Simulation summary

Q: What does HSE06 ΔSCF on r²SCAN geometries give for a Zn atom (neighbours O at 1.96, 1.96 and 2.08 Å; H at 1.67 Å; nearest metal Zn at 2.76 Å; 1.67 Å from the defect) at an O vacancy holding two H (charge +2; as one H on metal and a hydroxyl; the missing O was bonded to 1 In and 3 Zn; nearest metals Zn at 2.0 Å, Zn at 2.3 Å, Zn at 2.4 Å, In at 2.4 Å and Zn at 3.2 Å) in In-Zn-O in the amorphous phase (In:Zn at. ratio 1:3) (remark: not checked against measurements; a learned potential made the glass; without the cell's charged background, about 0.2 eV higher per unit of positive charge)?
A: The ΔBE(Zn 2p) relative to the Zn mean in the defect-free film is 0.46 eV.